Calculated properties

Task: estimate the PBEsol result for CsK$_{2}$Ag$_{3}$C$_{6}$ in C2/m.
Answer: ΔE$_{f}$ 0.44 eV atom⁻¹

Q: What does r2SCAN give for NiTa$_{2}$O$_{6}$ in Cmmm (remark: not the ground state)?
A: The ΔE$_{f}$ is -2.67 eV atom⁻¹.

Task: estimate the MACE-MPA-0 (machine-learned potential) result for Zr5TiGa2C2 in Amm2.
Answer: bulk modulus B$_{0}$ 133 GPa

Task: estimate the HSE06 result for BaBe$_{2}$NiB$_{2}$O$_{6}$F$_{2}$ in P$\bar{3}$ (remark: doubtful: two programs disagree under PBEsol).
Answer: computed band-gap energy 5.90 eV